Computed values

Formula  Symmetry  System  Functional  ab-plane ρ × λ [10⁻¹⁶ Ω m²]  ρλ figure of merit for c-axis transport [10⁻¹⁶ Ω m²]
hexagonal VB<sub>2</sub> (vanadium boride)  P6/mmm  with the lattice vectors of TiB<sub>2</sub>  PBE  8.038  6.142
AlWCP  P3m1  -  PBEsol  14.28  5.165
sudburyite (PdSb)  -  -  PBE  10.06  10.78
CuRhAl2  P4/mmm  -  PBEsol  8.150  13.43
hcp Mg  -  -  rev-vdW-DF2  9.766  8.848
trigonal ZrTe<sub>2</sub> (zirconium telluride)  P-3m1  pressurized to 4 GPa  PBE+D3(BJ)  16.89  51.10
rhombohedral RuIr intermetallic  R-3m  -  PBEsol  3.897  4.378
hcp Hf  P6<sub>3</sub>/mmc  pressurized to 1.5 GPa  PBEsol  15.03  11.16
hcp Ti  -  pressurized to 12 GPa  PBEsol  11.82  8.672
hexagonal NiSe  P63/mmc  -  PBEsol  10.88  5.815
rhombohedral HfNbGe<sub>2</sub> (hafnium niobium germanide)  R-3m  -  PBE  14.19  17.65
trigonal NbAlN<sub>2</sub> (niobium aluminum nitride)  P3m1  -  PBE  16.91  16.62
hexagonal Rh<sub>3</sub>Al intermetallic  P-6m2  with the lattice vectors of Co<sub>3</sub>Al  PBEsol  5.316  10.28
NiAs-type NiTe  P63/mmc  -  PBEsol  9.518  6.299
gamma AlTi  -  -  r2SCAN  8.544  10.80
AlB2-type NbB<sub>2</sub>  -  -  PBE  6.129  5.982